Calculated properties

| crystal | space group | system | theory | remark | result |
|---|---|---|---|---|---|
| gas-phase dissociative electron attachment e⁻ + SiH2=NH → SiH2⁻ + NH | - | parent molecule: silanimine | ωB97M-V//ωB97X-D3(BJ) | not checked against measurements | E_th (thermochemical, 0 K) 3.59 eV |
| interstitial N at the metastable form of the Σ5 (310)[001] symmetric tilt grain boundary in θ-CuAl2 | - | 0.91 nm² per solute atom | DFT-PBEsol | not checked against measurements; a lower structure may exist | most negative segregation energy from an interstitial site in bulk CuAl₂ (negative if segregation is favoured) -0.41 eV |
| O(2×2)/Ru(0001) surface with hcp-site O at 1/4 ML coverage | - | C atom (bonded to 3 H and Si; one of 2 alike) of intact adsorbed SiMe2Cl2, adsorbed at a surface density of 0.99 × 10¹⁴ per cm² | RPBE ΔSCF on r²SCAN+rVV10 geometries | its lab check passed, but had no case like this; at best metastable, as a reacted form is lower | binding energy E_b of the carbon 1s level with respect to the Fermi energy after calibration to one experimental line 284.49 eV |
| amorphous In-Ga oxide (In:Ga = 1:1) | - | Ga atom (bonded to 5 O at 1.84 to 2.06 Å), defect-free, quenched sample 2 | r²SCAN with semicore states | such values missed their lab check; a learned potential made the glass | C_Q (e²qQ/h) of ⁷¹Ga 26.3 MHz |
| Zr₂TlC | No. 194 | cell and coordinates from the r²SCAN meta-GGA | DFT (r2SCAN) | - | ⟨v_F⟩ 6.67 ×10⁵ m/s |
| the aqueous cleavage of the Sn-O bond of Sn(CH3)(OH)2-OSn(OH)2CH3 (a cluster model of a tin-oxo resist) by acid hydrolysis with H3O⁺ | - | 3 further explicit waters, etchant at 1 mol/L, hydrolysis | PBE0-D3(BJ)/SMD//B3LYP-D4 | this method missed its lab check; no saddle was found, so a constrained structure stands in for it; includes the metal's uptake of water; the metal may hold too few waters; forms with a further bridge, which can be much lower, were left out | transition-state Gibbs energy with respect to the separated reactants (Sn–O scission, 25 °C) -13.1 kJ/mol |
| gallium zinc oxide (amorphous, 1 Ga per 1 Zn) | - | O atom (neighbours Zn at 1.96 Å (which has 3 O), Zn at 2.03 Å (4 O), Zn at 2.05 Å (4 O), Zn at 2.22 Å (4 O); 4.25 Å from the defect) at an O vacancy holding one H (charge 0; as H on metal; the missing O was bonded to 1 Ga and 3 Zn; nearest metals Ga at 1.9 Å, Zn at 2.4 Å, Zn at 2.6 Å, Ga at 2.8 Å and Zn at 2.9 Å) | DFT (r2SCAN) | not checked against measurements; a learned potential made the glass; this form is never the stable one in HSE06 | ¹⁷O Fermi contact term -42.2 MHz; ¹⁷O hyperfine coupling A_xx (smallest-magnitude principal value) -25.1 MHz; intermediate-magnitude principal value of the ¹⁷O hyperfine tensor -25.3 MHz; largest-magnitude principal component of the oxygen-17 hyperfine interaction -76.2 MHz |
| amorphous Si₃N₄ surface with 4.3 NH₂ nm⁻² and 4.3 NH nm⁻² | - | reaction [CHO2]* + Ru(tmm)(CO)3 → [CHO2]Ru(tmm)(CO)2* + CO (Ru(tmm)(CO)3 = tricarbonyl(trimethylenemethane)ruthenium) at a full inhibitor layer of HCOOH (bound by HCOOH + NH2* → CHO2* + NH3; 4.3 per nm²), less one molecule per cell,, supercell area 1.16 nm², p_gas = 10 Pa | transition-state theory on ωB97M-V//r²SCAN+rVV10 | not checked against measurements; its edge-sharing tetrahedra may be unusually reactive; one patch of a glass that a learned potential made; the slab has a lower form; with estimated vibrations | log10(net TOF / s⁻¹) at 150 °C, without competing reactions -11.7; log10(net TOF / s⁻¹) at 250 °C, without competing reactions -9.5; log10(net TOF / s⁻¹) at 350 °C, without competing reactions -8.0 |
| densified a-SiO₂ | - | one Kr atom, transition state at a single cell's bottleneck: centre to nearest atom of the empty glass 1.43 Å, ring composition 9 Si and 9 O, shortest guest–glass separation Kr···O 2.59 Å | r²SCAN+rVV10 | the glass is a bond-switching model | q_Bader(Kr) 0.02 e; maximum displacement magnitude among the glass matrix atoms 1.27 Å; glass deformation energy E_def 2.13 eV |
| wurtzite-structure GaN with 8.33% of its cation sites occupied by In | - | (0001) layer biaxially strained by +2%, one quasi-random Ga₄₄In₄N₄₈ structure, one polar domain | DFT (LDA) | not checked against measurements | e33 1.09 C m⁻²; e31 -0.29 C m⁻²; e15 -0.23 C m⁻²; effective e31 of a clamped film -0.58 C m⁻² |
| low-density a-InGaZnO₄ (ρ = 5.24 g/cm³) | - | O atom (bonded to 2 In and 1 Ga; 3.60 Å from the defect) at an O vacancy holding one H (charge +1; as H on metal; the missing O was bonded to 2 In and 2 Zn; nearest metals In at 2.2 Å, Zn at 2.3 Å, Zn at 3.2 Å, In at 3.3 Å and Ga at 3.5 Å) | HSE06 on r²SCAN geometries | such values missed their lab check; a learned potential made the glass; includes a lasting rearrangement of the glass | C_Q (e²qQ/h) of ¹⁷O 4.47 MHz |
| aqueous cleavage of the Si-Si bond of Si(AsH2)(SiH3)(OH)-SiH3 (a cluster model of silicon with arsenic) by F⁻ | - | plus 3 explicit H2O, etchant conc. 1 M, proceeding associatively on a path other than the lowest found | PBE0-D3(BJ)/SMD//B3LYP-D4 | this method missed its lab check | activation free energy at 25 °C (largest rise from the reactants or any earlier minimum) 74.7 kJ/mol |
| gas-phase DEA channel B(OH₂) + e⁻ → B⁻ + H₂O | - | - | r²SCAN-D4//ωB97X-D3(BJ) | not checked against measurements; the neutral has a lower form | E_th (thermochemical, 0 K) -0.20 eV |
| reaction of adsorbed TiF₄ with adsorbed AlCl₃ to give adsorbed AlCl₃F and adsorbed TiF₃ on Al-terminated γ-TiAl(110) | - | - | harmonic transition-state theory on rev-vdW-DF2 | this method missed its lab check on barriers | log10 k_fwd (s⁻¹ per site, unit coverages) at 200 °C 3.6; log10 k_fwd (s⁻¹ per site, unit coverages) at 300 °C 5.2; log10 k_fwd (s⁻¹ per site, unit coverages) at 400 °C 6.3; log10 of the backward rate constant in site⁻¹ s⁻¹ at 300 °C and unit coverages 12.3 |
| substitutional Na on the B site (Na_B) in freestanding monolayer h-BN | - | - | hybrid DFT (HSE06) | such sites, shapes and spins missed their lab check | nearest-neighbor Na–N distance in charge state +1 2.38 Å; Bader charge of Na for the defect in charge state +1 0.91 e; overall spin moment when the charge is 0 2 Bohr magnetons; nearest-neighbor Na–N distance in charge state 0 2.32 Å; Bader charge of Na for the defect in charge state 0 0.89 e; overall spin moment when the charge is -1 1 Bohr magnetons |
| WC-type NbN | - | cell and coordinates from the r²SCAN meta-GGA | r²SCAN + Boltzmann transport with a constant mean free path | this method missed its lab check | ordinary R_H (B ∥ a, B → 0, 295 K) 52.7 ×10⁻¹⁰ m³/C; R_H (ordinary, B → 0, B ∥ c, T = 295 K, negative if electron-like) 35.1 ×10⁻¹⁰ m³/C; ordinary Hall effect (OHE) coefficient averaged over orientations at 295 K (weak field, negative for electrons) 46.8 ×10⁻¹⁰ m³/C |
| freestanding (001)-oriented rutile TiO₂ (P42/mnm) film 10 cation layers thick | - | 2×2 cell, with 2 × (O replaced by 2 F) on each face per 84 Å² cell | one-shot HSE06 on r²SCAN+rVV10 orbitals and geometries | not checked against measurements; the k-mesh can miss a band edge | mean ionization potential (IP) of the top and bottom surfaces 8.51 eV |
| calcium–titanium neutral-atom pair in isolation | - | different orbitals for different spins, lowest state found | scalar-relativistic r²SCAN | - | ⟨S²⟩ at 0.5 Å 0.00; ⟨S²⟩ at 0.6 Å 0.00; ⟨S²⟩ at 0.7 Å 0.00; ⟨S²⟩ at 0.8 Å 2.00; ⟨S²⟩ at 0.9 Å 1.00; ⟨S²⟩ at 1 Å 6.01 |
| Al | Fm-3m | Mn-Mn pair (Mn on Al's site), 108-site supercell, 3.96 Å apart, on lattice sites 3.99 Å apart, sharing 4 host neighbours, parallel moments | PBEsol on rescaled r²SCAN geometries | the same calculation in r2SCAN missed its lab check on indium's pairs in Cu and Ag; takes r2SCAN's k-mesh correction, which is too large for this functional; may not be converged with the k-mesh | E_bind (> 0 attractive, < 0 repulsive) 0.001 eV |
| C | Fd-3m | K migration by the interstitial mechanism, path: the lowest for long-range travel, charge +1 | hybrid DFT (HSE06) | a doubtful electronic state; the same calculation in r2SCAN missed its lab check | migration volume (positive if pressure raises the barrier) 1.9 Å3; strain derivative of the migration barrier for biaxial strain in the (001) plane (tensile positive), minimum over orientations -165 meV/%; dE_m/dε for in-plane biaxial strain, (001) plane (ε > 0 in tension, max. over orientations) 31 meV/%; smallest signed change in migration barrier per unit tensile strain over all orientations, uniaxial stress along [110] -460 meV/%; max. dE_m/dε over orientations (uniaxial stress ∥ [110], tensile ε > 0) 297 meV/% |
| the reaction CH2CHCHCH2* → CH2CHCCH2* + H* on Rh(111) | - | - | RPBE//rev-vdW-DF2 | - | E_TS − E_IS, with the adsorbed reactant as initial state 0.58 eV; transition-state energy relative to the gas-phase reactant -0.41 eV |
| gas-phase reaction Ti(OMe)3(OEt) → Ti(OMe)2(OEt) + OMe | - | - | a collision-limit estimate on r²SCAN-D4//PBE0-D3(BJ) | not checked against measurements | upper bound on log10(k∞/s⁻¹) at 200 °C -23.5; upper bound on log10(k∞/s⁻¹) at 300 °C -15.9; upper bound on log10(k∞/s⁻¹) at 400 °C -10.5 |
| aqueous conversion of [V(H2O)6]³⁺ (octahedral, triplet) to [V(H2O)7]³⁺ (capped octahedral, triplet) | - | balanced with H2O(l) | r²SCAN-D4/SMD//B3LYP-D4 with no outer waters | not checked against measurements | ΔG° at 25 °C 25.1 kJ/mol |
| reaction Mo(N(CH3)2)(NH2)* + H* → Mo(NH2)* + HN(CH3)2* on Mo/N-terminated β-Mo2N(001) | - | - | r²SCAN+rVV10//rev-vdW-DF2 | the same calculation in rev-vdW-DF2 missed its lab check; the saddle is only one stage's, and another may be higher; DFT didn't follow the whole path | E_act vs. separately adsorbed reactants 1.63 eV |